Si, vacancy–Li complex ($\mathrm{Vac_{Si}}$–$\mathrm{Li_{i}}$), net spin 2 μB at charge +1 and 3 μB at charge 0
functional: HISS
remark: the spin is unsure; such values missed their lab check
vertical emission energy if radiative (electron capture at charge +1): 0.93 eV
vertical photoionization energy (electron release from charge 0): 1.26 eV
vertical emission energy if radiative (hole capture at charge 0): 0.16 eV
vertical photoionization energy (hole release from charge +1): 0.48 eV